Computed values

[r²SCAN+SOC] orthorhombic ordered Hf0.5Ti1.5Ga(1 1 0) surface (space group Pmc21, orthorhombic), t_film = 9.5 Å (remark: doubtful: it includes the strain energy of another functional's geometry): surface energy = 2.05 J m-2
[r²SCAN+SOC] tetragonal NaPrO2(0 0 1) surface (space group I41/amd, tetragonal), t_film = 5.4 Å (remark: doubtful: it includes the strain energy of another functional's geometry): surface energy = 0.45 J m-2
[PBEsol] hexagonal TaFeB(10-10) surface (space group P-62m, hexagonal), t_film = 10.2 Å: surface energy = 4.08 J m-2
[PET-MAD-S 1.6 (machine-learned potential)] SrAg3Ga2 (space group C2/m), (110) surface, 8.2 Å film: surface energy = 0.93 J m-2
[r²SCAN+D3(BJ)-ATM] monoclinic Y2ZnSn(0 1 0) surface (space group P21/m, monoclinic), t_film = 4.2 Å: surface energy = 1.29 J m-2
[HSE06] V2Mo13 (space group P-1), (110) surface, 8.3 Å film (remark: doubtful: it includes the strain energy of another functional's geometry): surface energy = 3.68 J m-2
[HSE06] trigonal KRhTe2(10-10) surface (space group P-3m1, trigonal), t_film = 7.1 Å (remark: doubtful: it includes the strain energy of another functional's geometry): surface energy = 0.48 J m-2
[PET-MAD-S 1.6 (machine-learned potential)] Cd3O2Cl2 (space group P21/c), (001) surface, 8.9 Å film: surface energy = 0.67 J m-2
[LDA] hexagonal ZrRh3Ge2(10-10) surface (space group P63/mmc, hexagonal), t_film = 3.7 Å (remark: doubtful: it includes the strain energy of another functional's geometry): surface energy = 2.18 J m-2
[r²SCAN+rVV10] hexagonal MgCuP(10-10) surface (space group P-62m, hexagonal), t_film = 16.3 Å: surface energy = 1.31 J m-2
[r2SCAN] hexagonal ZrFeSb(11-20) surface (space group P63mc, hexagonal), t_film = 6.5 Å (remark: doubtful): surface energy = 1.31 J m-2
[optB88-vdW] tetragonal ordered NaIn0.5Ga0.5Se2(1 0 0) surface (space group I-4, tetragonal), t_film = 13.4 Å (remark: doubtful: it includes the strain energy of another functional's geometry): surface energy = 0.50 J m-2
[r2SCAN] triclinic LaPd8In2(0 1 0) surface (space group P-1, triclinic), t_film = 6.2 Å: surface energy = 1.33 J m-2
[HSE06] cubic Cs2ScAgF6(1 1 0) surface (space group Fm-3m, cubic), t_film = 9.5 Å: surface energy = 0.29 J m-2
[optB88-vdW] BaSiF6 (space group Fm-3m), (001) surface, 12.8 Å film: surface energy = 0.34 J m-2
[MACE-MPA-0 (machine-learned potential)] tetragonal ordered Mg0.5Zn0.5La(1 1 0) surface (space group P4/mmm, tetragonal), t_film = 10.7 Å: surface energy = 0.73 J m-2
[HISS] stannite-type CuZn2InS4(1 0 0) surface, t_film = 5.4 Å (remark: doubtful: it includes the strain energy of another functional's geometry): surface energy = 1.73 J m-2
[MEAM (force field)] hexagonal MnFe(11-20) surface (space group P-6m2, hexagonal), t_film = 6.1 Å: surface energy = 1.94 J m-2
[HSE06] orthorhombic ordered Ga0.5In0.5As(1 1 0) surface (space group Pmc21, orthorhombic), t_film = 10.7 Å: surface energy = 0.49 J m-2
[MS1] monoclinic AgInSTe(0 1 0) surface (space group Cc, monoclinic), t_film = 13.0 Å (remark: doubtful: it includes the strain energy of another functional's geometry): surface energy = 0.30 J m-2
[HSE06] orthorhombic SrLaAu3(0 0 1) surface (space group Cmcm, orthorhombic), t_film = 9.1 Å (remark: doubtful: it includes the strain energy of another functional's geometry): surface energy = 0.81 J m-2
[PBEsol] W2RuSe4 (space group P-1), (100) surface, 13.1 Å film: surface energy = 0.39 J m-2
[PET-OMAD-S+D3(BJ) (machine-learned potential)] Be2CdSe3 (space group Fdd2), (010) surface, 11.6 Å film: surface energy = 0.72 J m-2
[HISS] tetragonal SrPdZnGa2(1 0 0) surface (space group I-4m2, tetragonal), t_film = 4.4 Å (remark: doubtful: it includes the strain energy of another functional's geometry): surface energy = 0.88 J m-2
[HSEsol] monoclinic V9Ir(1 0 0) surface (space group C2/m, monoclinic), t_film = 18.0 Å (remark: doubtful: it includes the strain energy of another functional's geometry): surface energy = 3.73 J m-2
[r2SCAN] Nb3B4 (space group Immm), (100) surface, 4.7 Å film: surface energy = 3.33 J m-2
[PET-OMat-S (machine-learned potential)] tetragonal Pd4Te(1 1 0) surface (space group P-421c, tetragonal), t_film = 7.6 Å: surface energy = 0.97 J m-2
[HSE06] rhombohedral ordered PbS0.6Te0.4(0 1 0) surface (space group R-3m, rhombohedral), t_film = 8.7 Å (remark: doubtful: it includes the strain energy of another functional's geometry): surface energy = 0.20 J m-2
[MACE-MPA-0 (machine-learned potential)] BaMg2O3 (space group Immm), (100) surface, 8.9 Å film: surface energy = 1.13 J m-2
[r2SCAN] tetragonal Ru2CoAl3(1 0 1) surface (space group P4/mmm, tetragonal), t_film = 11.1 Å (remark: doubtful: it includes the strain energy of another functional's geometry): surface energy = 2.73 J m-2
[HSE06] monoclinic KMnCl3(0 0 1) surface (space group P21/m, monoclinic), t_film = 8.0 Å (remark: not the ground state): surface energy = 0.06 J m-2
[HSE06] Ca2Pt2Cd (space group Immm), (010) surface, 8.7 Å film (remark: doubtful: it includes the strain energy of another functional's geometry): surface energy = 1.01 J m-2